With transition-state theory on ωB97M-V//r2SCAN+rVV10, we obtain for bis(ethylcyclopentadienyl)ruthenium adsorbed on a full inhibitor layer of pivalic acid (bound by tBuCOOH + OH* → C5H9O2* + H2O; 0.7 per nm²) on methylated amorphous SiO2 with 2.8 Si-CH3/nm² and 1.4 OH/nm² (model of SiOCH) (1.45 nm² supercell, gas pressure 10 Pa) (remark: not checked against measurements; one patch of a glass that a learned potential made; the slab may have a lower form; with estimated vibrations) a log10 of the equilibrium fractional coverage by the intact molecule, ignoring reactions (250 °C) of -7.0. Calculations on tin cluster containing 3 atoms, supported on molybdenum(110) (lowest-energy structure found, unreacted with the surface) with RPBE (remark: the same calculation in r2SCAN+rVV10 missed its lab check) yield a binding energy per atom against isolated adatoms (positive if bound) of 0.09 eV, an energy to detach one atom as an isolated adatom of 0.11 eV and a binding energy per atom against free atoms (positive if bound) of 3.95 eV.